Simulation summary

- Ba4 F4 Ga2 Mn1 S6 (Cmce), (201) facet, terminated by S over Ba, from the bulk band edges: DFT (r2SCAN) ionization potential 4.5 eV
- Br1 Cl1 Sn1 (Pnma), (100) facet, terminated by Cl over Sn, from the bulk band edges: r2SCAN+rVV10 ionization potential 6.2 eV
- Ca9 O2 Sn3 (P3̄m1), (101̄0) facet, terminated by 2 Ca over CaSnO, 2 Ca and CaSnO, from the bulk band edges: DFT (r2SCAN) ionization potential 3.3 eV
- Tl3BiCl6 (P42/m), (110) surface, ending in half a plane of Tl over Cl, from the bulk band edges: hybrid DFT (HSE06) ionization potential 6.5 eV
- wurtzite-derived ZnSiN₂, (100) facet, terminated by N over ZnSi, N and N, from the bulk band edges: hybrid DFT (HSE06) ionization potential 7.0 eV
- Ge1 In2 Se1 (I4̄2d), (101) facet, terminated by a half-occupied layer of In over Ge, from the bulk band edges: r2SCAN+rVV10 ionization potential 4.8 eV
- Sr5Co2N4 (P4/ncc), (110) surface, ending in half a plane of Sr over CoN2, from the bulk band edges: hybrid DFT (HSE06) ionization potential 3.9 eV
- In1 Na1 O2 (R3̄m), (101̄4) facet, terminated by O over NaIn, from the bulk band edges: DFT (r2SCAN) ionization potential 5.5 eV
- SrCo(SeO4)2 (R-3), (10-14) surface, ending in O over O and O, from the bulk band edges: r2SCAN+U ionization potential 7.5 eV
- rhombohedral LaFeO₃, (112̄0) facet, terminated by 2 O over O, from the bulk band edges: r2SCAN+U ionization potential 5.9 eV
- B3 O6 Y1 (Ibam), (100) facet, terminated by 2 O over B, from the bulk band edges: hybrid DFT (HSE06) ionization potential 7.9 eV
- Sr2CuFeO3S (P4/nmm), (101) surface, ending in O over Fe, from the bulk band edges: DFT (r2SCAN) ionization potential 3.9 eV
- Bi6 Ca4 O13 (Amm2), (120) facet, terminated by 3 O over Ca, from the bulk band edges: hybrid DFT (HSE06) ionization potential 6.0 eV
- C1 Ga1 N5 Sr4 (P2₁/c), (001) facet, terminated by 2 Sr over N, from the bulk band edges: hybrid DFT (HSE06) ionization potential 2.3 eV
- C₆H₆CuN₈O₄ (P2₁/c), (102̄) facet, terminated by a half-occupied layer of H over a half-occupied layer of H and CH, from the bulk band edges: r2SCAN+rVV10 ionization potential 5.9 eV
- Cu1 K2 Nb1 S4 (Fddd), (011) facet, terminated by K over S, from the bulk band edges: hybrid DFT (HSE06) ionization potential 4.8 eV
- BiO2 (Pnna), (010) surface, ending in half a plane of Bi over O, from the bulk band edges: hybrid DFT (HSE06) ionization potential 6.2 eV
- SrCu2GeS4 (P3221), (01-12) surface, ending in S over CuS, from the bulk band edges: hybrid DFT (HSE06) ionization potential 5.8 eV
- Ruddlesden-Popper Ba₄Zr₃S₁₀ (I4/mmm), (001) facet, terminated by S over Ba, from the bulk band edges: r2SCAN+rVV10 ionization potential 4.5 eV
- Cu1 La2 S4 (P2₁/c), (001) facet, terminated by S over La, from the bulk band edges: DFT (r2SCAN) ionization potential 4.1 eV
- AgCuGa2Se4 (I-4), (102) surface, ending in Se over AgCuGa2Se2, from the bulk band edges: hybrid DFT (HSE06) ionization potential 5.8 eV
- CaZn2N2 (P-3m1), (0001) surface, ending in Zn over N, from the bulk band edges: hybrid DFT (HSE06) ionization potential 4.2 eV
- Ag2 Nb4 O11 (R3̄c), (011̄2) facet, terminated by 0.5 O (out of AgO) over a half-occupied layer of NbO, AgO₀.₅ (out of AgO) and O, from the bulk band edges: hybrid DFT (HSE06) ionization potential 8.7 eV
- Ca1 O5 Si1 Zr1 (C2/c), (110) facet, terminated by O over CaSiO, O and O, from the bulk band edges: DFT (r2SCAN) ionization potential 7.0 eV